Calculated properties

Formula & Symmetry & Case & Method & Calculated energy band gap [eV] \\
\hline
monoclinic As3GaIn4P2 & No. 5 & (100) face, 4.7 Å film & HISS & 0.00 \\
tetragonal CuNi5 & No. 123 & (101) face, 9.6 Å film & HSE06 hybrid DFT & 0.00 \\